Calculated properties

r2SCAN+D4 predicts that α-TiNBr in Pmmn has a net moment of 0.00 μB per atom.

r²SCAN predicts that Sc2ReIr in Fm-3m has a net moment of 0.07 μB per atom.

r²SCAN predicts that Ni2ZnAl2 in P-3m1 has a net moment of 0.00 μB per atom.

r2SCAN+rVV10 gives trigonal Bi2HgTe4 (bismuth mercury telluride) in P3m1 a net moment of 0.00 μB per atom.

r²SCAN gives tetragonal Fe8C (iron carbide) in I4/mmm a net moment of 2.24 μB per atom.

r²SCAN gives wolframite-type FeNbO4 a net moment of 0.00 μB per atom.

r2SCAN+U predicts that monoclinic Ni3Fe9O16 (nickel iron oxide) in P2 has a net moment of 0.00 μB per atom.

r²SCAN gives CsAgH2 in Immm a net moment of 0.00 μB per atom.

r²SCAN gives rhombohedral ScP3O9 in R32 a net moment of 0.00 μB per atom.

r²SCAN gives BaHg(CO3)2 in P21/c a net moment of 0.00 μB per atom.

r²SCAN gives hexagonal Sr-Pd-Ga compound SrPd3Ga2 in P6/mmm a net moment of 0.00 μB per atom.

r2SCAN+rVV10 predicts that tetragonal AcAuUO6 (actinium gold uranium oxide) in I-4 has a net moment of 0.00 μB per atom.